[WC] Hg3Zn3SeTe5 (space group P3m1), neutral Te vacancy (site 4 of 5), 36-atom cell, from the pure elements (remark: doubtful: it includes the strain energy of another functional's geometry): defect formation energy = 1.80 eV
[GGA-PBE] NbMo2SnS8 (space group P-6m2), neutral antisite S on the Mo sublattice, 36-atom supercell, elemental reference states (remark: doubtful: it includes the strain energy of another functional's geometry): defect formation energy = 5.90 eV
[PET-OMAD-S (machine-learned potential)] Pt4SiGe3 (space group Pm), neutral Pt-site vacancy (site 1 of 4), 32-atom supercell, elemental reference states: defect formation energy = 1.35 eV
[GGA-PBE] CaMgH4 (space group P2_1/m), neutral Ca-site vacancy, 24-atom supercell, elemental reference states: defect formation energy = 3.31 eV
[r2SCAN+rVV10] SbNbO4 (space group Pna2_1), neutral Nb self-interstitial, 48-atom supercell, elemental reference states (remark: doubtful: it includes the strain energy of another functional's geometry): defect formation energy = 1.14 eV
[GGA-PBEsol] silicon carbide (SiC) (space group C2/m), neutral Si-site vacancy (4-fold site), 48-atom simulation cell, Si-rich chemical potentials: defect formation energy = 2.33 eV
[r2SCAN+rVV10] In3GaSe4 (space group P3m1), neutral Ga-site vacancy, 32-atom supercell, elemental reference states: defect formation energy = 2.39 eV
[MACE-MPA-0 (machine-learned potential)] InAl3O6 (space group R3), neutral O self-interstitial, 40-atom supercell, elemental reference states: defect formation energy = 2.61 eV
[GGA-PBE] Al4PAs2Sb (space group Pm), neutral As-site vacancy (site 2 of 2), 32-atom supercell, elemental reference states: defect formation energy = 3.11 eV
[GGA-PBEsol] silicon (Si) (space group R-3m), neutral O at an interstitial site, biaxially strained by -2% in the (111) plane, supercell of 32 atoms, pure-element chemical potentials: defect formation energy = -2.62 eV
[r²SCAN] PtCuAsS2 (space group Cmc2_1), neutral S-site vacancy (next to 1 As, 2 Cu and 1 Pt), 30-atom supercell, elemental reference states: defect formation energy = 2.08 eV
[GGA-PBEsol] WTaN2 (space group P-6m2), neutral N interstitial, 36-atom cell, from the pure elements: defect formation energy = 3.40 eV
[GGA-PBE] Si4GeSn3 (space group R3m), neutral Sn-on-Si antisite (site 4 of 4), 32-atom cell, from the pure elements: defect formation energy = 0.12 eV
[PW91] rock-salt sodium fluoride, neutral Na-site vacancy, 32-atom simulation cell, F-rich chemical potentials: defect formation energy = 0.29 eV
[LDA] Ta2WMoN4 (space group P-6m2), neutral Ta-on-W antisite, 32-atom cell, from the pure elements (remark: doubtful: it includes the strain energy of another functional's geometry): defect formation energy = -2.16 eV
[r2SCAN+rVV10] Sn3GeO8 (space group Pmmm), neutral F at an interstitial site, 24-atom supercell, elemental reference states (remark: doubtful: it includes the strain energy of another functional's geometry): defect formation energy = 0.75 eV
[LDA] kochkarite (PbBi4Te7), neutral antisite Pb on the Bi sublattice (site 1 of 2), 36-atom supercell, elemental reference states (remark: doubtful: it includes the strain energy of another functional's geometry): defect formation energy = 0.22 eV
[MACE-MPA-0 (machine-learned potential)] NaLiTa2O6 (space group R3), neutral antisite Li on the Na sublattice, 40-atom supercell, elemental reference states: defect formation energy = -0.25 eV
[GGA-PBEsol] MgZn2O3 (space group I-4m2), neutral Zn-site vacancy, 30-atom supercell, elemental reference states: defect formation energy = 5.85 eV
[GGA-PBE] orthorhombic MgSiN2 (space group Pna21), neutral Mg interstitial, 32-atom cell, from the pure elements: defect formation energy = 7.42 eV
[r²SCAN] GaAl2P2Sb (space group P3m1), neutral Sb-on-Ga antisite, 24-atom cell, from the pure elements (remark: doubtful: it includes the strain energy of another functional's geometry): defect formation energy = 2.66 eV
[LDA] Be3Cu (space group C2/m), neutral Be vacancy (site 2 of 3), 24-atom cell, Cu-rich: defect formation energy = 0.85 eV
[SevenNet-l3i5 (machine-learned potential)] beta-sodium tetrahydroborate (space group P4_2/nmc), neutral H-site vacancy, 24-atom supercell, elemental reference states: defect formation energy = 1.45 eV
[GGA-PBE] Nb4BCP2 (space group P-3m1), neutral C-site vacancy, 32-atom supercell, elemental reference states (remark: doubtful: it includes the strain energy of another functional's geometry): defect formation energy = 1.83 eV
[PET-OMat-S (machine-learned potential)] Hf2CSn MAX phase (space group P63/mmc), neutral Hf vacancy, 32-atom cell, from the pure elements: defect formation energy = 4.07 eV
[LDA] TiTaAl6 (space group Cmmm), neutral N at an interstitial site, 32-atom supercell, elemental reference states: defect formation energy = -0.67 eV
[r²SCAN] TaW2Si6 (space group C2/m), neutral Si-site vacancy (next to 5 Si and 5 W), 27-atom supercell, elemental reference states: defect formation energy = 2.80 eV
[r²SCAN] TaNbC2 (space group P-6m2), neutral C-site vacancy (next to 2 Nb and 3 Ta), 48-atom supercell, elemental reference states: defect formation energy = 1.56 eV
[GGA-PBE] tetragonal diplatinum silicide, neutral Si self-interstitial, 24-atom simulation cell, Si-rich chemical potentials (remark: doubtful: it includes the strain energy of another functional's geometry): defect formation energy = 2.86 eV
[LDA] Bi3SbTe6 (space group P1), neutral Bi-site vacancy (site 3 of 3), 30-atom supercell, elemental reference states (remark: doubtful: it includes the strain energy of another functional's geometry): defect formation energy = 2.41 eV
[RPBE+D3] GeSi5N8 (space group Pm), neutral Si-site vacancy (site 4 of 5), 28-atom supercell, elemental reference states (remark: doubtful: it includes the strain energy of another functional's geometry): defect formation energy = 10.93 eV
[GGA-PBE] Na2Re2AsP (space group P4mm), neutral P-site vacancy, biaxially strained by +3% in the (001) plane, supercell of 24 atoms, pure-element chemical potentials: defect formation energy = 3.60 eV